| crystal | case | method | remark | ALD window lower temperature limit, 50–400 °C scan [°C] |
|---|---|---|---|---|
| Ru deposition on an Ru(101̄1) substrate by thermal ALD with sequential exposures to Ru(MeNC(Me)NMe)2(CO)₂ and NH₃ | doses: 10 Pa for 2 s then 100 Pa for 10 s, with 5 s purges, Me-amd: N,N'-dimethylacetamidinate | a mean-field microkinetic model on rev-vdW-DF2 (worse than guessing on published processes) | this model missed its lab check; the precursor already loosens a ligand as it lands; the model has no sink for the precursor's carbon, so any that stays limits growth; rests on which adsorbates are assumed to crowd each other; the precursor may go on decomposing, so the real window may end far lower; the film may be impure | 350 |